DFT results

AgZrZn2 (space group P4/mmm, No. 123) was studied in WC, where its N(E) within ~0.2 eV of EF equals 0.560 states/eV per atom and its average vF equals 5.747 10⁵ m/s.

Au5In (space group P-62m, No. 189) was studied in PBEsol, where its N(E) within ~0.2 eV of EF equals 0.294 states/eV per atom, its GH equals 22.09 GPa, its Hill-averaged Young's modulus equals 63.24 GPa, its c11 equals 181.9 GPa, its c12 equals 148.6 GPa and its c13 equals 131.1 GPa.